DFT results

HISS run on V_O near the Al2O3/4H-SiC(0001) interface, interface 1, 4H-SiC (0001) (Si face)/amorphous Al2O3, d = 5.4 Å into the Al2O3, site bonded to 3 Al atoms (remark: one site in one model; includes a wider rearrangement of the stack; a lower structure may be missing; the same calculation in HSE06 missed its lab check) finished: Et − Ev (+2/0), 4H-SiC = 0.80 eV
CCSD(T)//ωB97X-D3(BJ) run on formation of the Ir(CO)⁺/PF3⁻ ion pair in electron collisions with free Ir(CO)(PF3) molecules (remark: not checked against measurements) finished: thermochemical reaction threshold ΔE(0 K) = 10.95 eV
PBE0-D3(BJ) run on the gas-phase reaction Ti(SH)4 → Ti(SH)3 + SH finished: Ti-L bond length in the reactant (L = leaving ligand, bound through S) = 2.269 Å, total Wiberg-Mayer bond order to the dissociating ligand = 1.10, relaxed bond force constant k_relaxed for the bond that dissociates = 204 N/m, sum of Bader atomic charges over the leaving ligand in the reactant = -0.47 e, De (frozen fragment geometries) = 326 kJ mol⁻¹
r²SCAN+rVV10 run on EtOH adsorbed on hydroxylated monoclinic ZrO2(-111), with 4.5 bridging OH per nm², molecularly adsorbed at 0.75 per nm² (remark: a bond of the surface opens) finished: shortest interfacial O-Zr bond, adsorbate O to substrate Zr = 2.23 Å, shortest H-bond donated by the adsorbate (O–H···O, H···acceptor distance) = 1.47 Å, largest change in d(O–H) from the free to the adsorbed molecule = 0.090 Å, largest change in d(C–O) from the free to the adsorbed molecule = 0.010 Å
PBEsol run on hexagonal palladium silicide (Pd2Si) (#189), chemical (antisite) disorder, long-range order parameter S = 0.90, with 1 fully ordered and 0 fully disordered (remark: a cell changed shape, which a film might not allow) finished: g(EF), electronic density of states per atom at the Fermi level = 0.22 states/(eV atom), excess energy per atom over the defect-free crystal = 0.073 eV atom⁻¹
PBEsol + transition-state theory with r²SCAN vibrations run on orthorhombic hafnium silicide (HfSi) (#62), Si-rich by 0.2 at.% (remark: the same calculation in r2SCAN missed its lab check on diffusion in compounds; a lower path may exist) finished: Ea of Hf net-transport diffusivity (not tracer) at 300 °C, ∥ c = 3.86 eV, log₁₀ of the c-axis Hf diffusivity for net mass transport (not the tracer diffusivity) in cm²/s at 100 °C = -57.2, log₁₀ of the c-axis Hf diffusivity for net mass transport (not the tracer diffusivity) in cm²/s at 300 °C = -39.0, log₁₀ of the c-axis Hf diffusivity for net mass transport (not the tracer diffusivity) in cm²/s at 400 °C = -33.9
PBEsol run on orthorhombic nickel silicide (NiSi) (#62), substitutional iron on the nickel site (FeNi) (remark: not checked against measurements) finished: ΔEf relative to the most stable Fe site (Ni-rich limit set by E_f = 0 for a native defect) = 0.00 eV, ΔEf relative to the most stable Fe site (Si-rich limit set by E_f = 0 for a native defect) = 0.00 eV, E_f − E_f,min for Fe sites at mid-range chemical potentials = 0.00 eV
scalar-relativistic PBE0 run on neutral Mg atom interacting with a neutral Ar atom in vacuum, lowest potential curve found, separated-atom asymptote set to zero (remark: not checked against measurements) finished: energy relative to the separated atoms at R = 0.125 Å = 10895.1 eV, energy relative to the separated atoms at R = 0.15 Å = 7983.1 eV, energy relative to the separated atoms at R = 0.2 Å = 4638.7 eV, energy relative to the separated atoms at R = 0.25 Å = 2915.9 eV, energy relative to the separated atoms at R = 0.3 Å = 1964.5 eV, energy relative to the separated atoms at R = 0.35 Å = 1405.7 eV
transition-state theory on rev-vdW-DF2//r²SCAN+rVV10 run on bare W(110) surface, reaction MoO2Cl2 → MoO2Cl2* (between the inhibitors) at a full inhibitor layer of pyridine (bound by pyridine → C5H4N* + ½ H2; 4.7 per nm²), 1.48 nm² periodic slab, gas held at 10 Pa (remark: not checked against measurements; from a constrained structure, not a true saddle; the adsorbed precursor is ionized, so this holds only at about one per cell; the inhibitors move aside, over an unknown barrier; the product can fall back, so it assumes a further step that takes 1 s; the top may be a constrained point on the way into the layer; with estimated vibrations) finished: common logarithm of the net per-site reaction rate in s⁻¹ at 250 °C, competition from other reactions ignored = -5.8, common logarithm of the net per-site reaction rate in s⁻¹ at 400 °C, competition from other reactions ignored = -7.7, common logarithm of the net per-site reaction rate in s⁻¹ at 550 °C, competition from other reactions ignored = -8.8
r²SCAN on r²SCAN+rVV10 geometries run on hexagonal 2H-MoSe2 (P63/mmc) with Mo sites 4.17% occupied by Ta (6.7×10²⁰ dopants/cm³), layered crystal in bulk form, ordered neutral dopants, lattice vectors from the r2SCAN+rVV10-relaxed undoped crystal (remark: the same calculation in HSE06 missed its lab check) finished: Δm*_opt/m*_opt due to SOC (undoped host, rigid bands, same p) = 0.0 %
r²SCAN+rVV10//rev-vdW-DF2 run on the reaction SiIOH* → OH* + SiI* on Si-terminated tetragonal WSi2(112) (remark: the same calculation in rev-vdW-DF2 missed its lab check) finished: transition-state energy relative to the adsorbed reactant = 0.46 eV
ωB97M-V//r²SCAN+rVV10 run on Si(001)-2x1:H, reaction SiHCl3(g) + H* → SiHCl2* + HCl(g) (exchange with a surface group; the two bonds swap partners) at a surface Ge atom next to Si, A = 2.36 nm² per surface cell (remark: not checked against measurements) finished: energy of adsorption before reaction, with negative values for bound states = -0.34 eV, E_rxn (separated products vs. separated reactants) = 0.40 eV, reaction energy from separated reactants to adsorbed products, before desorption = 0.21 eV, desorption energy of the volatile product = 0.19 eV
r2SCAN run on In-Ga-Zn oxide (amorphous, 2:1:2 metal atomic ratio), Zn atom (bonded to 4 O; 3.07 Å from the defect) at an O vacancy holding two H (charge 0; as two H on metals; the missing O was bonded to 2 In and 2 Zn; nearest metals In at 2.2 Å, In at 2.2 Å, Zn at 2.6 Å, Zn at 3.1 Å and In at 3.7 Å) (remark: such values missed their lab check; a learned potential made the glass) finished: C_Q (e²qQ/h) of ⁶⁷Zn = 25.0 MHz, EFG tensor asymmetry = 0.74
HSE06 on r²SCAN geometries run on In-Ga-Zn oxide (amorphous, 3:1:2 metal atomic ratio), Zn atom (bonded to 4 O at 1.92 to 2.03 Å), sample 2, generated by quenching, no defect introduced (remark: such values missed their lab check; a learned potential made the glass) finished: C_Q (e²qQ/h) of ⁶⁷Zn = -16.4 MHz
r2SCAN run on amorphous InGaZnO4 of low density (4.75 g/cm³), O atom (bonded to 3 In; 3.60 Å from the defect) at interstitial H (charge -1; as a hydroxyl; nearest metals Zn at 2.4 Å, In at 2.5 Å, Zn at 2.5 Å, Zn at 2.9 Å and Ga at 3.1 Å) (remark: such values missed their lab check; a learned potential made the glass; metals trap two of the electrons, and in HSE06 such forms are almost never as stable as charge +1) finished: C_Q (e²qQ/h) of ¹⁷O = 5.94 MHz, EFG tensor asymmetry = 0.16
LDA run on 5-layer stack of WS2 in AbA BcB CbC BaB AbA stacking, stacking order: bottom → top, anions: uppercase (remark: not checked against measurements) finished: computed VBM–CBM gap = 0.93 eV
rev-vdW-DF2 run on NH2NH adsorbed on the Ni(111) surface (remark: this method missed its lab check) finished: E_f (vs. NH3(g), H2(g)) = 0.64 eV
HSE06 run on near-interface H_i at the Al0.25Ga0.75N(0001)/Al2O3 interface, 3.8 Å into the amorphous Al2O3 from interface 1, the Ga face, (0001), of Al0.25Ga0.75N against Al2O3, bonded to 1 O at charge +1, bonded to 2 Al at charge -1, Fermi level at the VBM of Al0.25Ga0.75N, against H2 molecules (remark: one site in one model; not checked against measurements) finished: E^f (q = 0) = 2.29 eV, E^f (q = -1) = 3.71 eV
ωB97M(2)//PBE0-D3(BJ) run on the gas-phase reaction V(NEtMe)4 + H2O → V(NEtMe)3(OH) + HNEtMe (remark: not checked against measurements) finished: molar enthalpy of reaction, Δ_rH_m, at 298 K = -25.7 kJ mol⁻¹
ωB97X-D3(BJ) run on gaseous Al(allyl), name: (allyl)aluminium finished: length of the shortest bond between central Al and ligand C = 2.235 Å, largest Al–C separation between centre and ligand = 2.289 Å
r²SCAN+rVV10 run on amorphous SiO2 with 4.1 OH per nm², reaction O-H* + InCp → O-In* + CpH (InCp = (cyclopentadienyl)indium), 1.45 nm² cell (remark: one patch of a glass that a learned potential made; the slab has a lower form) finished: bond distance of the new In-O bond in the final state = 2.13 Å
r2SCAN run on a-Ga2O3, O atom (bonded to 3 Ga at 1.82 to 1.91 Å), sample 1, generated by quenching, no defect introduced (remark: such values missed their lab check; a learned potential made the glass) finished: C_Q (e²qQ/h) of ¹⁷O = 6.19 MHz, EFG tensor asymmetry = 0.22
optB88-vdW//rev-vdW-DF2 run on cyclo[CH(SiI3)CHCHCHCH] adsorbed on Si-terminated NbSi2(10-12) (remark: the same calculation in rev-vdW-DF2 missed its lab check on binding energies) finished: ΔG_ads (harmonic approximation, 200 °C, 10 Pa) = 0.08 eV, ΔG_ads (harmonic approximation, 300 °C, 10 Pa) = 0.41 eV, ΔG_ads (harmonic approximation, 400 °C, 10 Pa) = 0.74 eV
HISS run on β-Si3N4, iridium at an interstitial site (Ir_i), M_tot = 1 μ_B at q = -2, M_tot = 0 μ_B at q = -3, metastable state at q = -3 (remark: one charge is never the lowest (negative U); such barriers missed their lab check, and real ones can be far lower) finished: classical electron capture barrier at charge -2 from the configuration coordinate diagram = 0.12 eV, nonradiative electron capture barrier in the Marcus approximation, charge state -2 before capture = 0.17 eV
HSE06 run on an O vacancy with added N near the interface of amorphous Al2O3 on amorphous InGaZnO4, 1.2 Å into the amorphous Al2O3 from interface 1 (remark: one site in one model; one charge is only metastable; the glass itself may hold the carrier; includes a wider rearrangement of the stack; this method missed its lab check) finished: (+2/+1) charge transition level above the VBM of amorphous InGaZnO4 = 3.08 eV
PBEsol run on clean 2×1-reconstructed Si(001) surface, band of the antisymmetric Si-H stretch of SiH3 bonded to Si (one mode per cell) at the reacting site after the step Si2H6(g) → Si2H5* + H* (at the two atoms of one dimer (bare Si and bare C)), in-plane cell area of 2.4 nm² (remark: not checked against measurements; the product may have lower forms) finished: IR intensity per cell with the field normal to the surface = 31 km/mol
HSE06 on r²SCAN geometries run on As-site-doped InAs (F-43m) with 6.6×10²⁰ Te atoms per cm³ (3.7% of that sublattice), periodically repeated neutral impurity, at the pure host's r2SCAN+rVV10 lattice constants, SOC not included (remark: not checked against measurements; the sampled k-points may miss some valleys) finished: EF − EC (undoped host with the same number of electrons in jellium) = 1.402 eV
r2SCAN run on amorphous In-Ga-Zn oxide (In:Ga:Zn = 4:2:3), In atom (bonded to 5 O; 3.87 Å from the defect) at an O vacancy holding one H (charge +1; as H on metal; the missing O was bonded to 2 In and 2 Zn; nearest metals Zn at 1.8 Å, Zn at 1.9 Å, In at 2.0 Å, In at 2.6 Å and In at 3.7 Å) (remark: not checked against measurements; a learned potential made the glass; without the cell's charged background, about 0.2 eV higher per unit of positive charge; with the core hole its sign may differ) finished: initial-state In 1s core-level shift (CLS) from the mean In binding energy in the defect-free film = -0.06 eV, In 1s binding energy shift in the initial-state approximation, relative to the same atom without the defect = 0.04 eV
r²SCAN+rVV10 run on (2×1)-reconstructed Ge(100) surface with each dimer capped by one OH and one H and all OH on the same side of the row, band of the O-H stretch of hydrogen-bonded OH bonded to Ge (one mode per cell) at the reacting site after the step O-H* + Hf(NMe2)4 → O-Hf(NMe2)3* + HNMe2, in-plane cell area of 1.3 nm² (remark: the product may have lower forms; rough for a hydrogen-bonded group) finished: Morse estimate of the anharmonic vibrational wave number = 2819 cm⁻¹
ωB97M-V//ωB97X-D3(BJ) run on gas-phase dissociation CMe4 → tBu + CH3, parent molecule: neopentane (remark: not checked against measurements) finished: bond dissociation energy at 0 K = 3.66 eV
optB88-vdW//r²SCAN+rVV10 run on native copper oxide modeled as Cu2O(100) with 5.6 bridging OH nm⁻², reaction CoCp2 → C10H9Co* + H* (by C-H scission; CoCp2 = bis(cyclopentadienyl)cobalt), A = 1.43 nm² per cell (remark: not checked against measurements) finished: ΔE_rxn (separated reactants → adsorbed products, surface annealed) = -0.76 eV
ωB97M(2)//PBE0-D3(BJ) run on gas-phase reaction Zr(NMe2)3(SH) → Zr(NMe2)3 + SH (remark: not checked against measurements) finished: bond-breaking enthalpy at 298 K = 405.7 kJ mol⁻¹